Task: estimate the r2SCAN+rVV10 result for the band of the antisymmetric C-H stretch of CH3 bonded to N (the higher in wavenumber of 2 such; 10 modes per cell) at the reacting site after the step Al-O-H* + Hf(NMe2)4 → Al-O-Hf(NMe2)3* + HNMe2 (earlier: AlMe3 monomer binds at O-H and loses Me as CH4, then H2O replaces the grafted group's Me with OH, releasing CH4 (twice)) on α-cristobalite SiO2(101) with 4.9 single silanols per nm² (1.6 nm² cell) (remark: such values missed their lab check in r2SCAN+rVV10; the product may have lower forms).
Answer: lowest harmonic frequency in the band 2998 1/cm and ω_harm (highest mode of the band) 3096 1/cm